First-principles data

* ordered TiGe1.5Si0.5 (space group #20): r2SCAN product of λ and the phonons' mean square energy 202 meV², logarithmic mean energy of the phonons that couple in r2SCAN, with any correction for spin-orbit coupling 22.4 meV
* dinickel boride (space group #140): r2SCAN product of λ and the phonons' mean square energy 268 meV², logarithmic mean energy of the phonons that couple in r2SCAN, with any correction for spin-orbit coupling 28.3 meV
* Sc4SiSe3 (space group #139): r2SCAN product of λ and the phonons' mean square energy 161 meV², logarithmic mean energy of the phonons that couple in r2SCAN, with any correction for spin-orbit coupling 21.2 meV
* Pr2Cu2Ge3 (space group #63): r2SCAN product of λ and the phonons' mean square energy 63.8 meV², logarithmic mean energy of the phonons that couple in r2SCAN 12.9 meV